Calculated properties

formula; symmetry; system; functional; remark; γ_surf [J/m^2]
CuPdS2(20-1) surface; C2/m; -; DFT (r2SCAN); -; 0.38
Zr7Pt10(221) surface; Cmce; -; DFT (r2SCAN); -; 1.93
ordered Mg0.75Zn0.25Te(100) surface; Pmn2_1; -; DFT (r2SCAN); -; 0.33
alpha-VIr(021) surface; Cmmm; -; DFT (r2SCAN); -; 2.77
Fe3GaSi2; P6/mmm; (20-21) surface; DFT (r2SCAN); -; 1.95
Ba3MgO(210) surface; Pm-3m; -; r²SCAN+rVV10; -; 0.51
Mn16TiSi15O48; P1; (11-1) surface; r²SCAN+U; -; 0.85
Sr2Pd2Sb; C2/c; (010) surface; r²SCAN+rVV10; -; 0.90
Ag2CuSbO4(001) surface; P1; -; DFT (r2SCAN); -; 0.48
Ca2SiN2; P42/mbc; (001) surface; DFT (r2SCAN); -; 0.70
Gd3Zn11(011) surface; Immm; -; DFT (r2SCAN); -; 1.23
TbRhSn(30-32) surface; P-62m; -; DFT (r2SCAN); -; 1.24
CuInSnSe4(103) surface; I-4; -; r²SCAN+rVV10; may be polar; 0.61
AgZn3InS5(100) surface; P2_1; -; DFT (r2SCAN); -; 0.40
NaAg23S8F8(01-1) surface; P1; -; DFT (r2SCAN); -; 0.36
Y16Mo15O48Te(011) surface; P-1; -; r²SCAN+U; may be polar; 1.60
NbAs(103) surface; I4_1md; -; DFT (r2SCAN); -; 1.96
BiTa3O9(10-2) surface; P2_1/m; -; DFT (r2SCAN); -; 0.74
Li2TaO3(001) surface; Immm; -; DFT (r2SCAN); -; 1.05
LiGa5; P6/mmm; (11-20) surface; r²SCAN+rVV10; perhaps lowered by a distortion; 0.38
(XeF2)8(PF5)(IF5)7(103) surface; I4; -; r²SCAN+rVV10; perhaps lowered by a distortion; 0.15
TaGa3; I4/mmm; (110) surface; DFT (LDA); -; 1.48
TaWSi4; P4/mmm; (111) surface; DFT (r2SCAN); -; 2.56
K2NiF4-type Sr2ZrO4(101) surface; -; -; r²SCAN+rVV10; -; 1.16
orthorhombic SrPbO3(001) surface; -; -; r²SCAN+rVV10; -; 1.20
HgWO4; C2/c; (010) surface; DFT (r2SCAN); -; 0.44
ZnPdPt2O6; Cmmm; (130) surface; DFT (r2SCAN); -; 1.76
LaPd5(0001) surface; P6/mmm; -; DFT (r2SCAN); -; 1.52
α-Ta2C(01-12) surface; P-3m1; -; DFT (r2SCAN); -; 3.15
Ba3In4Bi4; Immm; (121) surface; r²SCAN+rVV10; -; 0.46
Zn3In2Se6(01-12) surface; R3; -; r²SCAN+rVV10; -; 0.64
W2B; I4/mcm; (112) surface; DFT (PBEsol); -; 3.73